Calculations on Ti5Si3 on BeTe(001) with DFT (r2SCAN) yield an interfacial energy γ of 1.01 J/m².
Calculations on a TiN(100)/VIr₃(100) stack with r2SCAN+rVV10 yield a work of separation W_sep of 3.20 J/m², a shortest distance across the interface of 2.03 Å and a work function of TiN minus that of VIr₃ of -2.43 eV.
Calculations on CdSe/CdTe on CdSe0.5Te0.5(001) with HSE06 with spin–orbit coupling yield a CBM of CdTe relative to CdSe of 0.669 eV, a VBM of CdSe relative to CdTe of -0.679 eV, a calculated Eg(CdSe) of 1.24 eV and a calculated Eg(CdTe) of 1.23 eV.
With DFT (r2SCAN), we obtain for TaAl in R-3m a D_calc of 10.64 g cm⁻³, an energy above the lowest-energy combination of other phases of 37 meV per atom, a cohesive energy (E_coh) of 6.07 eV per atom and a D(EF) of 0.64 per eV per atom.
With r2SCAN+rVV10, we obtain for Pnnm RuSb2(010) on I-42d CdSnP2(101) a work of separation W_sep of 1.07 J/m², a shortest distance across the interface of 2.37 Å and a potential step due to the interface dipole of 0.450 eV.
With r2SCAN+rVV10 with HSE06 band edges, we obtain for ZnTe(110) grown on NdSe₂(100), coincidence cell 2 (remark: 4f levels left out) a VBM of ZnTe relative to NdSe₂ of 0.311 eV and a CBM of ZnTe relative to NdSe₂ of 1.90 eV.
With HSE06 with spin–orbit coupling, we obtain for a GaSb₀.₄₃₇₅As₀.₅₆₂₅/Al₀.₉₃₇₅In₀.₀₆₂₅As heterostructure (substrate: AlAs₀.₇₅Sb₀.₂₅(001)) a CBM of Al0.9375In0.0625As relative to GaSb0.4375As0.5625 of 0.117 eV, a VBM of GaSb0.4375As0.5625 relative to Al0.9375In0.0625As of 0.907 eV, a calculated Eg(GaAs₀.₅₆₂₅Sb₀.₄₃₇₅) of 0.796 eV and a calculated Eg(In₀.₀₆₂₅Al₀.₉₃₇₅As) of 1.82 eV.
Calculations on Fm-3m Au(111) on R-3m NaYS2(0001) with r2SCAN+rVV10 yield a shortest distance across the interface of 2.90 Å and a potential step due to the interface dipole of 1.96 eV.
Calculations on an Au(100)/InN(101̄0) stack, coincidence cell 2 with r2SCAN+rVV10 yield a shortest distance across the interface of 2.16 Å and a potential step due to the interface dipole of 0.313 eV.
Calculations on Nb₂TaHfP₃S in P3m1 (partner: Cu(111)) with DFT (r2SCAN) yield a work of adhesion Wad on Cu(111) (r2SCAN) of 3.60 J/m² and a r2SCAN wetting ratio with Cu(111) of 1.15.
With derived from HSE06 and from an estimate of the branch point (r2SCAN+rVV10), we obtain for Ga₄PbO₈ in C2/m a shifted branch point energy EBP above the conduction band edge of 0.40 eV.
With r2SCAN+rVV10 with HSE06 band edges, we obtain for a film of YP(100) on GaP(110) (remark: this method failed a lab check: a barrier's change between two metals on one substrate) an n-type Schottky barrier of 1.05 eV and a p-type Schottky barrier of 1.16 eV.
With r2SCAN+rVV10 with HSE06 band edges, we obtain for Fd-3m ZnGa2O4(100) on Fd-3m Ge(110), fit 3 a VBM of ZnGa₂O₄ relative to Ge of -3.59 eV and a CBM of ZnGa₂O₄ relative to Ge of 0.162 eV.
With r2SCAN+rVV10, we obtain for a Ti(0001)/RbCl(100) stack (remark: this method failed a lab check: work of separation) a work of separation W_sep of 0.505 J/m².
With r2SCAN+rVV10, we obtain for Ce(001) bonded to ThO₂(111) (remark: this method failed a lab check: a work of adhesion's change between two substrates) a work of separation W_sep of 1.27 J/m², a Wad (capped at 2γ_metal) of 1.27 J/m² and a θc of 97.6 degrees.
Calculations on a Ga₀.₁₂₅In₀.₈₇₅As/AlSb₀.₇₅As₀.₂₅ heterostructure (substrate: In₀.₆₂₅Al₀.₃₇₅As(001)) with HSE06 with spin–orbit coupling yield a CBM of AlSb0.75As0.25 relative to Ga0.125In0.875As of 1.09 eV, a VBM of Ga0.125In0.875As relative to AlSb0.75As0.25 of -0.123 eV, a calculated Eg(In₀.₈₇₅Ga₀.₁₂₅As) of 0.362 eV and a calculated Eg(AlAs₀.₂₅Sb₀.₇₅) of 1.33 eV.
With r2SCAN+rVV10, we obtain for a NiSi(001)/CdF₂(111) stack, coincidence cell 2 (remark: this method failed a lab check: work of separation) a work of separation W_sep of 1.24 J/m².
With r2SCAN+rVV10 with HSE06 band edges, we obtain for Fm-3m SrF2(110) on Amm2 BaTiO3(010) a VBM of SrF₂ relative to BaTiO₃ of -3.06 eV and a CBM of SrF₂ relative to BaTiO₃ of 2.49 eV.
With r2SCAN+rVV10, we obtain for a V₅Si₃(100)/MgO(100) stack (remark: this method failed a lab check: work of separation) a work of separation W_sep of 1.10 J/m².
With r2SCAN+rVV10, we obtain for P-6m2 WC(10-10) on Fm-3m Rh(100), fit 2 a work of separation W_sep of 5.18 J/m², a shortest distance across the interface of 1.98 Å and a work function of WC minus that of Rh of 0.345 eV.
Calculations on a BeSe(110)/HfO₂(010) (Pbca) stack, coincidence cell 3 with r2SCAN+rVV10 yield a work of separation W_sep of 0.659 J/m², a shortest distance across the interface of 1.58 Å and a potential step due to the interface dipole of 0.713 eV.
With r2SCAN+rVV10 with HSE06 band edges, we obtain for tetragonal ZrO₂(001) grown on Ba₂ZrS₄(001) a VBM of ZrO₂ relative to Ba₂ZrS₄ of -2.26 eV and a CBM of ZrO₂ relative to Ba₂ZrS₄ of 2.07 eV.
Calculations on a SnS₂(0001)/TiO₂(101) (I4₁/amd) stack with r2SCAN+rVV10 yield a work of separation W_sep of 0.262 J/m², a shortest distance across the interface of 2.95 Å and a potential step due to the interface dipole of -0.0571 eV.
With r2SCAN+rVV10, we obtain for single-layer GeS in contact with TiS₂ an ideal work of separation (unrelaxed) of 0.323 J/m², a sheet-to-surface distance of 3.07 Å, a contact work function of 5.91 eV and a sheet-induced vacuum level shift of -0.567 eV.